Simulation summary

Nb<sub>2</sub>CN(110) (P4/mmm), film 8.8 angstroms in thickness by DFT-PBEsol → mean distance to the nearest neighbour 2.148 Å, distance between the film's outermost nuclei 6.867 Å, shortest distance between two atoms 2.078 Å
Nb<sub>2</sub>TaN<sub>3</sub>(11-20) (P-6m2), film 8.8 angstroms in thickness by DFT-PBEsol → mean distance to the nearest neighbour 2.138 Å, distance between the film's outermost nuclei 7.158 Å, shortest distance between two atoms 2.030 Å
Ti<sub>2</sub>CaSrO<sub>6</sub>(100) (I-42m), film 8.1 angstroms in thickness by DFT-PBEsol → mean distance to the nearest neighbour 1.980 Å, distance between the film's outermost nuclei 7.316 Å, shortest distance between two atoms 1.759 Å
zinc-blende InSb(110) (F-43m), film 14.1 angstroms in thickness by DFT-PBE → mean distance to the nearest neighbour 2.860 Å, distance between the film's outermost nuclei 12.32 Å, shortest distance between two atoms 2.845 Å
NbZrC<sub>2</sub>(11-20) (R-3m), film 9.6 angstroms in thickness by DFT-r2SCAN → mean distance to the nearest neighbour 2.165 Å, distance between the film's outermost nuclei 8.021 Å, shortest distance between two atoms 2.067 Å
InLa<sub>3</sub>, film, in (111) orientation,, about 9 Å thick, with aluminum in place of the outermost indium by DFT-PBE → mean distance to the nearest neighbour 3.384 Å, height between the outermost atoms 5.801 Å, distance from a replaced site to the nearest atom of the rest of the film 3.340 Å
V<sub>2</sub>MgO<sub>6</sub>(110) (C2/m), film 9.8 angstroms in thickness by DFT-PBEsol → mean distance to the nearest neighbour 1.718 Å, distance between the film's outermost nuclei 8.418 Å, shortest distance between two atoms 1.630 Å
Ca4P2O (I4/mmm), (100) surface, 9.0 Å film by DFT-r2SCAN → mean distance to the nearest neighbour 2.523 Å, distance between the film's outermost nuclei 7.153 Å, shortest distance between two atoms 2.243 Å
B2 CuY(110), film 7.3 angstroms in thickness by DFT-PBEsol → mean distance to the nearest neighbour 2.878 Å, distance between the film's outermost nuclei 4.857 Å, shortest distance between two atoms 2.787 Å
CuAl(100) (C2/m), film 7.6 angstroms in thickness by DFT-r2SCAN → mean distance to the nearest neighbour 2.541 Å, distance between the film's outermost nuclei 5.893 Å, shortest distance between two atoms 2.467 Å
tistarite (Ti<sub>2</sub>O<sub>3</sub>), (0001)-oriented surface, film 4.7 angstroms in thickness by DFT-PBE → mean distance to the nearest neighbour 1.880 Å, distance between the film's outermost nuclei 2.760 Å, shortest distance between two atoms 1.843 Å
TaC, film, in (110) orientation,, about 9 Å thick, with zirconium in place of the outermost tantalum by DFT-PBEsol → mean distance to the nearest neighbour 2.184 Å, height between the outermost atoms 7.840 Å, distance from a replaced site to the nearest atom of the rest of the film 2.194 Å